Calculated properties

Q: What does DFT-r2SCAN give for a Zn atom (bonded to 3 O; to 4 O without the defect; 3.52 Å from the defect) at an O vacancy (charge +2; the missing O was bonded to 2 In and 1 Ga; nearest metals Ga at 1.8 Å, In at 2.0 Å, In at 2.5 Å, In at 3.4 Å and Zn at 3.5 Å) in amorphous oxide with a metal composition of In:Ga:Zn = 3:1:1 (remark: not checked against measurements; a learned potential made the glass; includes a lasting rearrangement of the glass; without the cell's charged background, about 0.2 eV higher per unit of positive charge; with the core hole its sign may differ)?
A: The Zn 1s binding energy shift in the initial-state approximation, relative to the Zn mean in the pristine film is 0.65 eV and the Zn 1s binding energy shift in the initial-state approximation, relative to the same atom without the defect is 0.32 eV.

Task: estimate the rev-vdW-DF2 on r2SCAN+rVV10 geometries result for the reaction Si-F + H2S → Si-SH + HF of one molecule with one Si-F bond in fluorine-doped silicate glass (SiOF) with 7 at% F (Si₃₆F₈O₆₈ supercell) (at one 1.58 Å bond picked for a low transition state and for a low product, with the attacked Si bonded to 1 F and 3 O, and the leaving F to 1 Si) (remark: barely checked against measurements; the glass is a bond-switching model; probably about 0.2 eV too low, to judge by coupled cluster on molecules).
Answer: reaction barrier measured from the free molecule and the empty glass 1.29 eV and reaction barrier measured from the molecule's most stable state beside the bond 1.67 eV